Calculated properties

formula; system; method; remark; energy of adsorption before reaction, with negative values for bound states [eV]; energy change on going from the separated reactants to the product [eV]
clean Si(001)-2×1; reaction SiH4(g) → SiH3* + H* (dissociative adsorption) at the two atoms of one dimer (bare Si and bare Si), 2.36 nm² cell; HSE06-D3(BJ)//r2SCAN+rVV10; not checked against measurements; -0.50; -2.27